gaseous Ir(MeCp)(C2H4), name: (ethylene)(methylcyclopentadienyl)iridium by binary-encounter-Bethe (BEB) theory on Hartree-Fock orbitals with an ωB97M-V threshold (remark: not checked against measurements; Hartree-Fock's electronic state may differ from DFT's) → σ_ion (total, electron impact, 50 eV) 23.9 Å², σ_ion (total, electron impact, 70 eV) 25.1 Å², σ_ion (total, electron impact, 100 eV) 24.4 Å², σ_ion (total, electron impact, 200 eV) 19.4 Å², σ_ion (total, electron impact, 500 eV) 11.4 Å², σ_ion (total, electron impact, 1000 eV) 6.89 Å²
*RuO2 → *RuO + *O on Ru(0001) predosed with oxygen to 3.9 atoms nm⁻², lateral cell area: 1.02 nm² by RPBE//rev-vdW-DF2 (remark: the layer rearranges into a higher form than its reference, and a lower one may exist; the clean surface was searched harder than the layer) → ΔΔE_TS (covered − clean, each vs. gas phase) 0.96 eV